r²SCAN+SOC predicts that monoclinic Se5 Y6 Zn1 (010) (space group C2/m) (t_film = 18.2 Å) (remark: doubtful: it includes the strain energy of another functional's geometry) has a surface energy of 0.92 J/m2. r2SCAN gives the (110) surface of VNi2Ga (space group P4/mmm) (7.4 Å film) a surface energy of 1.95 J/m2. r2SCAN gives Fe substituting for Al (site 3 of 3) in TiAl2 (space group Cmmm) (1 in 24) a density of states within about 0.4 eV of the Fermi level of 0.493 states/eV per atom, a spin polarisation near the Fermi level of -1.19 %, a net spin moment of the cell of 2.318 μB and a largest spin moment on one atom of 2.566 μB. optB88-vdW gives Cl_S (site 1 of 2) in orthorhombic ordered Hg0.5Zn0.5S (space group Pna2_1) (1 out of 16) (remark: doubtful: it includes the strain energy of another functional's geometry) a substitution energy of 0.30 eV. PET-OMat-S (machine-learned potential) gives Al substituting for Zn in Ba4AgZn (space group P4/mmm) (1 in 4) a substitution energy of 0.10 eV. PET-OMAD-S (machine-learned potential) predicts that the (010) surface of WTi2VC4 (space group C2/m) (6.0 Å film) has a surface energy of 3.41 J/m2. r2SCAN gives tetragonal P2 Ru2 Sc1 (space group I4/mmm) a density of states within about 0.2 eV of the Fermi level of 0.365 states/eV per atom. mTASK predicts that tetragonal Br7 Mn2 Rb3 (space group I4/mmm) (remark: not the ground state) has a largest spin moment on one atom of 4.684 μB. r2SCAN predicts that hexagonal Ca3 Ge2 In3 Ni1 (10-10) (space group P-62m) (t_film = 18.9 Å) has a work function of 3.28 eV. BEEF-vdW predicts that Y substituting for La in LaNi2In (space group P63/mmc) (1 in 8) (remark: doubtful: it includes the strain energy of another functional's geometry) has a substitution energy of 0.02 eV. LDA predicts that monoclinic Nb1 S4 Ti1 (space group P2/m) has a volume of 17.7 Å³/atom. HSE06 gives Ru substituting for Co (4-fold site) in YCo2P2 (space group P4/nmm) (1 in 16) (remark: doubtful: the cells may be in different spin or electronic states, so their differences needn't come from the stated change) a density of states within about 0.4 eV of the Fermi level of 0.241 states/eV per atom, a spin polarisation near the Fermi level of 2.96 %, a net spin moment of the cell of 9.359 μB and a largest spin moment on one atom of 1.925 μB. PBEsol gives the (100) surface of YFe4As2 (space group P42/mnm) (7.1 Å film) a mean distance to the nearest neighbour of 2.387 Å, a distance between the film's outermost nuclei of 6.827 Å and a shortest distance between two atoms of 2.265 Å. HISS+SOC gives Nb_Ti (next to 6 N) in trigonal C1 Mo1 N1 Ti1 (space group P-3m1) (1 out of 8) (remark: doubtful: the cells may be in different spin or electronic states, so their differences needn't come from the stated change) a density of states within about 0.4 eV of the Fermi level of 0.349 states/eV per atom. HSE06 predicts that neutral Sc_Br in a sheet of scandium oxybromide (ScOBr) (24 atoms/cell) has a computed widest gap near the Fermi level of 2.655 eV, a net spin moment of the cell of 2 μB and a largest spin moment on one atom of 0.837 μB. r2SCAN predicts that monoclinic Ge3 Si3 Ta2 W1 (001) (space group C2) (t_film = 6.6 Å) has a density of states within about 0.2 eV of the Fermi level of 0.630 states/eV per atom.